Simulation summary

[r2SCAN+rVV10] TiN (100), bare, bis(acetylacetonato)dicarbonylruthenium adsorbed on a full inhibitor layer of bis(dimethylamino)dimethylsilane (bound by SiMe2(NMe2)2 → SiC4H12N* + C2H6N*; 1.1 per nm²), simulation cell cross-section 1.78 nm²: shortest distance from the molecule's O to the surface's Ti = 2.33 Å, height of the precursor's Ru above the undisturbed layer's top heavy atom = 2.1 Å, net Bader charge of the adsorbed molecule = -0.23 e